DFT results

Within HSEsol, Sc₂AlN₃ [No. 164] is found to have a V/N of 10.1 Å3/atom. Within PET-OMAD-S (machine-learned potential), HfIr2In [I4/mmm] is found to have a V/N of 16.6 Å3/atom. CoPdCu₂In [No. 156] was studied in r²SCAN (remark: not the ground state), where its V/N equals 15.3 Å3/atom. SrPbCdO₂ICl [No. 8] was studied in HSE06, where its V/N equals 25.0 Å3/atom. Within SevenNet-l3i5 (machine-learned potential), Sc₃AlN₄ [No. 65] is found to have a V/N of 10.9 Å3/atom. Within HSE12s, Pt₄Pb [No. 87] is found to have a V/N of 16.5 Å3/atom. LaYRu2Co2B4 [C222] was studied in CHGNet 0.3.0 (machine-learned potential), where its V/N equals 13.6 Å3/atom. Within r²SCAN, In₃NAs₂ [No. 156] (ε_[0001] = -1.5%, uniaxial) is found to have a V/N of 23.7 Å3/atom. wurtzite MgSe [P63mc] was studied in PET-OMat-S+D3(BJ) (machine-learned potential), where its V/N equals 25.9 Å3/atom. Within TPSS, HfRh₂Cu [No. 123] is found to have a V/N of 14.6 Å3/atom. Within LDA, CdZn₃SeTeS₂ [No. 25] is found to have a V/N of 22.4 Å3/atom. Within PBEsol, TiTaV₂Ge₂ [No. 99] is found to have a V/N of 14.8 Å3/atom.